Task: estimate the HISS result for interstitial Cu in alpha-Al2O3 (R-3c) (net spin 1 μB at charge 0 and 0 μB at charge -1, in a metastable form at charge 0) (remark: one charge is never the lowest (negative U); one vibration describes it poorly; such values missed their lab check).
Answer: HR factor, q = 0, starting at the q = -1 geometry 62, 1D effective phonon energy ħΩ, charge 0, 0/-1 CCD 36 meV, HR factor, q = -1, starting at the q = 0 geometry 42, 1D effective phonon energy ħΩ, charge -1, 0/-1 CCD 49 meV and emission linewidth at 0 K for hole capture by the -1 charge state 0.69 eV

Q: What does DD-r²SCAN give for a N$_{\mathrm{O}}$-Si$_{\mathrm{Ga}}$ pair in indium gallium zinc oxide (InGaZnO$_{4}$) (P2/m) (cation-ordered structure, O site coordinated by 2 Ga + 2 Zn, average distance 2.03 Å, total magnetic moment 0 μB for q = +2 and 1 μB for q = +1, metastable configuration for q = +2) (remark: a lower electronic state was found; one vibration describes it poorly; from an extrapolated curve; such values missed their lab check)?
A: The HR factor, q = +1, starting at the q = +2 geometry is 140.